When CaSnN2 in I-42d is calculated with HSE06, the wavenumber of the lowest-lying optical phonon at the Brillouin zone centre (negative if imaginary) is 156.7 cm^-1.